Computed values

r²SCAN+rVV10 gives K2SrNpSe4 (P2/m) an electron effective mass of 8.50 m_e.
r²SCAN+rVV10 predicts that PdFr2As2 (Cmcm) has an electron effective mass of 0.76 m_e.
r²SCAN predicts that HfLiNaO3 (C2/c) has an electron effective mass of 0.85 m_e.
r²SCAN gives Mg3MoH6 (R-3) an electron effective mass of 0.88 m_e.
r²SCAN predicts that TaSr2N3 (Cmcm) has an electron effective mass of 0.55 m_e.
r²SCAN+rVV10 gives HgAs (R-3m) an electron effective mass of 0.19 m_e.
r²SCAN predicts that Cr2MgAg2O8 (Amm2) has an electron effective mass of 2.90 m_e.
r²SCAN+rVV10 predicts that Na4VS4 (I-42m) has an electron effective mass of 5.50 m_e.
r²SCAN+rVV10 gives Ga2ZrCl6 (P21/c) an electron effective mass of 2.30 m_e.
r²SCAN+rVV10 gives C19H9F6O3P (R-3c) an electron effective mass of 4.40 m_e.
r²SCAN gives TbNaCs2F6 (Fm-3m) an electron effective mass of 0.46 m_e.
r²SCAN+rVV10 predicts that CaTl2Cs2Cl6 (C2/m) has an electron effective mass of 0.99 m_e.
r²SCAN+rVV10 predicts that PbNaKS2 (C2/m) has an electron effective mass of 0.50 m_e.
r²SCAN+rVV10 gives ThAg2Na2Te4 (C2/m) an electron effective mass of 0.54 m_e.
r²SCAN predicts that MgGeP2 (I-42d) has an electron effective mass of 0.43 m_e.
r²SCAN+rVV10 predicts that PaBiS4 (C2/m) has an electron effective mass of 2.60 m_e.
r²SCAN+rVV10 gives NpHfSe4 (Imma) an electron effective mass of 6.80 m_e.
r²SCAN gives CsBrO3 (R3m) an electron effective mass of 1.10 m_e.
r²SCAN+U gives CrNaAs2O7 (C2) an electron effective mass of 2.10 m_e.
r²SCAN gives Na2TiS3 (C2/m) an electron effective mass of 2.70 m_e.
r²SCAN gives Na4BrCl3 (Pm-3m) an electron effective mass of 0.39 m_e.
r²SCAN+rVV10 predicts that Ba2Li2SbAs (P-6m2) has an electron effective mass of 0.42 m_e.
r²SCAN+rVV10 gives AlCsPo2 (C2/c) an electron effective mass of 0.64 m_e.
r²SCAN+U gives AgBiCo2F8 (Cmmm) an electron effective mass of 1.20 m_e.